Simulation summary

| crystal | space group | method | result |
|---|---|---|---|
| Hf3O3N2 | Cmcm | BSE on r2SCAN | X-ray linear dichroism (XLD) at the nitrogen K edge 2.01 Mb; BSE core-exciton binding energy of the first N K-edge peak 0.4 eV |
| ZnAlSbTe | R3m | Boltzmann equation in the hybrid HSE06 | coherence fraction κC/κL at 300 K (HSE06, BTE) 0.27 %; HSE06 Boltzmann-transport lattice thermal conductivity anisotropy (highest/lowest direction) at 300 K 1.13; min. principal κL (300 K, BTE, HSE06) 14.22 W/(m K); mean relative phonon linewidth at 300 K (BTE, HSE06) 0.63 %; orientation-averaged phonon thermal conductivity at 300 K calculated with the HSE06 hybrid functional 15.41 W/(m K) |
| In₂GeTe | I4̄2d, #122 | evGW0 | calculated E_gap 0.48 eV |
| strontium tungsten oxide (SrW₂O₆) | C2/m, #12 | derived from AMSET without the carriers' screening of phonons (r2SCAN's bands fitted to HSE06's, with spin-orbit coupling), and from the phonons' Boltzmann equation (r2SCAN) | peak n-type ZT at 900 K with the lattice thermal conductivity scaled from 300 K 0.0969 |
| Ca4Te3S | R3m | r2SCAN | heat of formation -1.74 eV per atom |
| Cu₂MgSiSeS₃ | Cm, #8 | HSE06 | calculated E_gap 2.73 eV |
| calcium copper silicide (CaCu₂Si) | P6₃/mmc, #194 | r2SCAN, Reuss's bound at 300 K | bulk modulus in the Reuss approximation at T = 300 K from the r2SCAN meta-GGA 65.8 GPa |
| Ba₂In₂Bi₃ intermetallic | C2/m, #12 | r2SCAN | G-modulus 12 GPa; modulus of elasticity 33 GPa |